Compound & Symmetry & Case & Method & Remark & Surface energy γ [J/m²] \\
\hline
Ba3TaP3O & Pnma & (001) surface & r2SCAN+rVV10 & - & 0.45 \\
SmMn6Sn4Ge2 & P6/mmm & (10-11)-oriented surface & r²SCAN & - & 0.97 \\
HfZr & P-6m2 & (11-22)-oriented surface & r²SCAN & - & 2.02 \\
LiSiB & P63mc & (11-20) surface & r2SCAN+rVV10 & - & 1.63 \\
SrHf(BO3)2 & R-3 & (10-17)-oriented surface & r²SCAN & perhaps lowered by a distortion & 0.83 \\
SnPN3 & P2_1 & (1 1 -2)-oriented surface & r²SCAN & perhaps lowered by a distortion & 1.19 \\
Sc2NiGa8 & P4/mmm & (1 1 2)-oriented surface, NSP calculation & r²SCAN & - & 1.07 \\
Sc2MgGe2 & P4/mbm & (2 1 1)-oriented surface & r²SCAN & - & 1.28 \\
NaSn4Se8 & R-3m & (0001) surface & r2SCAN+rVV10 & - & 0.21 \\
Mg2Ni3Zn & P63/mmc & (11-21) surface, no spin & r²SCAN & - & 1.68 \\
Cu2ZnSnTe2Se2 & P1 & (1 0 1)-oriented surface & r²SCAN & - & 0.37 \\
Ti4Fe & I4/m & (121) surface & r²SCAN & - & 1.98 \\